DFT results

Calculations on monoclinic IrAgCsF6 in C2, No. 5 with DFT-r2SCAN yield an energy above hull of 26 meV/atom, a cohesive energy of 3.71 eV/atom, a density of 4.77 g/cm³ and a formation energy with spin-orbit coupling of -1.964 eV/atom. Calculations on rhombohedral Sc8PSe3S3 in R-3m, No. 166 with DFT-r2SCAN yield a nearest neighbours (Sc–S) of 2.55 Å, a nearest neighbours (Sc–P) of 2.56 Å and a nearest neighbours (Sc–Se) of 2.73 Å. Calculations on Eu2(CO3)3 in C2 with DFT-HSE06 yield a calculated least direct gap of 3.11 eV. With DFT-r2SCAN, we obtain for hexagonal Sn6Ti6Zr in P6/mmm, No. 191 a calculated band gap with spin-orbit coupling of 0.00 eV. Calculations on orthorhombic Ni7Ce2P4 in Pmn21, No. 31 with DFT-r2SCAN yield an interband ε2 (3 eV) of 12 and an interband ε2 (5 eV) of 7.9. Calculations on tetragonal TlCdAg2Mg2Sc2 in P-4m2, No. 115 with DFT-r2SCAN yield a plasma frequency of 4.49 eV, a rms Fermi velocity of 7.01 ×10⁵ m/s, a resistivity times mean free path of 18.0 ×10⁻¹⁶ Ω m², a lowest plasma frequency of 4.27 eV, a highest plasma frequency of 4.59 eV and a resistivity times mean free path along best axis of 17.0 ×10⁻¹⁶ Ω m². Calculations on trigonal MgCoO2H2Cl2 in P3m1, No. 156 with DFT-HSE06 yield a calculated least direct gap of 4.79 eV. Calculations on tetragonal Bi2LaSb in P4/mmm, No. 123 with r2SCAN+rVV10 yield a reflectance (450 nm) of 63 %, a reflectance (550 nm) of 68 %, a reflectance (633 nm) of 70 % and a reflectance (650 nm) of 70 %. With r2SCAN+rVV10, we obtain for monoclinic Cl3AsF6 in P21/c, No. 14 a mean electron mass of 29.00 m_e. Calculations on monoclinic BaO2 in C2/c, No. 15 with DFT-r2SCAN yield a distance to the next valence band of 0.04 eV. With DFT-r2SCAN, we obtain for PdCu3N in Pm-3m a colour CIELAB (L*) of 75, a colour CIELAB (a*) of -1, a colour CIELAB (b*) of -1 and a colour CIELAB (C*) of 1. With DFT-HSE06, we obtain for monoclinic NpSmN2Te in P21/m, No. 11 (remark: 4f levels left out) a calculated least direct gap of 0.86 eV. With DFT-HSE06, we obtain for orthorhombic Sr3B2N4 in Immm, No. 71 a calculated least direct gap of 2.77 eV and a calculated band gap with spin-orbit coupling of 2.50 eV. Calculations on orthorhombic ZnIr2Sc3 in Cmmm, No. 65 with DFT-r2SCAN yield a calculated band gap with spin-orbit coupling of 0.00 eV. With DFT-r2SCAN, we obtain for Mn2FeZn in P4mm a colour CIELAB (L*) of 79, a colour CIELAB (a*) of 6, a colour CIELAB (b*) of 2 and a colour CIELAB (C*) of 6. With DFT-r2SCAN, we obtain for orthorhombic Ru4Hf3P4 in Immm, No. 71 an energy of formation of -1.00 eV/atom. With DFT-r2SCAN, we obtain for monoclinic Ga6Ti5Sc in C2/m, No. 12 a net moment of 0.18 μB/atom. Calculations on MgCuAl in Cmcm with DFT-r2SCAN yield a states at the Fermi level per eV per atom of its element (Cu 3d) of 0.062 and a states at the Fermi level per eV per atom of its element (Al 3p) of 0.32. With r2SCAN+rVV10, we obtain for monoclinic GaIn5I6 in C2/m, No. 12 an energy of formation of -0.43 eV/atom. Calculations on Ac3Cu2RuO9 in C2/m with DFT-r2SCAN yield an energy of formation of -2.35 eV/atom. With DFT-r2SCAN, we obtain for monoclinic NbTi2C in C2/m, No. 12 a nearest neighbours (Ti–C) of 2.08 Å and a nearest neighbours (Ti–Nb) of 2.89 Å. Calculations on orthorhombic Ti5Hf in Immm, No. 71 with DFT-r2SCAN yield a nearest neighbours (Ti–Ti) of 2.70 Å and a nearest neighbours (Hf–Ti) of 2.88 Å. Calculations on monoclinic CdCuGe2O6 in C2/c, No. 15 with r2SCAN+U yield an energy above hull of 37 meV/atom and a density of 5.40 g/cm³. With DFT-r2SCAN, we obtain for YRhPdSn in F-43m a colour CIELAB (L*) of 71, a colour CIELAB (a*) of 6, a colour CIELAB (b*) of 1 and a colour CIELAB (C*) of 6. With DFT-r2SCAN, we obtain for hexagonal Ga2Ti6P in P-62m, No. 189 a shear modulus of 82.8 GPa, a Young's modulus of 207 GPa, a Poisson ratio of 0.25, a density of 5.32 g/cm³, a hydrostatic bulk modulus of 139 GPa and a universal anisotropy index of 0.20. With DFT-r2SCAN, we obtain for rhombohedral Ta3RuRb2O12 in R-3m, No. 166 a quadrupole coupling size (Ru) of 189 MHz, a highest NQR line (Ru) of 56.8 MHz, a field gradient Vzz (Ta) of 20.1 ×10²¹ V/m², a field gradient's asymmetry (Ta) of 0.11, a quadrupole coupling size (Ta) of 1538 MHz and a highest NQR line (Ta) of 329 MHz. Calculations on tetragonal GaCu2LaP in I4mm, No. 107 with DFT-r2SCAN yield a plasma frequency of 3.86 eV, a rms Fermi velocity of 6.05 ×10⁵ m/s, a resistivity times mean free path of 20.8 ×10⁻¹⁶ Ω m², a lowest plasma frequency of 2.97 eV, a highest plasma frequency of 4.24 eV and a resistivity times mean free path along best axis of 18.3 ×10⁻¹⁶ Ω m². Calculations on tetragonal AlAgCa4 in P4/mmm, No. 123 with DFT-r2SCAN yield a plasma frequency of 4.22 eV, a rms Fermi velocity of 5.10 ×10⁵ m/s, a resistivity times mean free path of 16.0 ×10⁻¹⁶ Ω m², a lowest plasma frequency of 4.14 eV, a highest plasma frequency of 4.38 eV and a resistivity times mean free path along best axis of 15.5 ×10⁻¹⁶ Ω m². Calculations on tetragonal Cu2TlK2Cl7 in I4/mmm, No. 139 with DFT-HSE06 yield a calculated band gap of 0.00 eV. With r2SCAN+U, we obtain for orthorhombic NiPO4 in Pna21, No. 33 an electron density of states mass of 13 m_e, an effective density of conduction states at 300 K of 1.1e+21 per cm³, a distance to the next conduction band of its spin of 0.00 eV, a hole mass of 12 m_e, a hole density of states mass of 8.5 m_e and an effective density of valence states at 300 K of 6.2e+20 per cm³. With DFT-r2SCAN, we obtain for tetragonal Pd12Y3Ca in P4/mmm, No. 123 an interband ε2 (3 eV) of 20 and an interband ε2 (5 eV) of 9.5. With r2SCAN shifted to the HSE06 gap, we obtain for monoclinic AlTeO3F in P21/c, No. 14 an onset of direct absorption at 1 per μm of 5.50 eV, a calculated onset above band gap of 0.01 eV, an onset of direct absorption at 10 per μm of 5.72 eV, a direct absorption at 589 nm of 0.00 per μm and an efficiency of an ideal solar cell 0.5 μm thick by direct absorption of 0.0 %.